Within Boltzmann transport at a constant relaxation time (r²SCAN's bands fitted to HSE06's, with spin-orbit coupling), AuBr (F-43m, No. 216) is found to have a conductivity mass with 10²⁰ holes per cm³ at 300 K of 0.83 mₑ, a Seebeck coefficient with 10²⁰ holes per cm³ at 300 K from the bands alone of 181 μV/K, a ratio of the best axis's peak power factor with electrons at 300 K to the worst axis's at that doping of 1.0, a ratio of the best axis's peak power factor with holes at 300 K to the worst axis's at that doping of 1.0, a complexity factor with 10²⁰ electrons per cm³ at 300 K of 0.6 and a complexity factor with 10²⁰ holes per cm³ at 300 K of 3.0.